Computed values

r2SCAN+rVV10 run on antiperovskite Ca₃SnO, nonmagnetic calculation finished: density = 3.83 g/cm³, cohesive energy = 4.44 eV/atom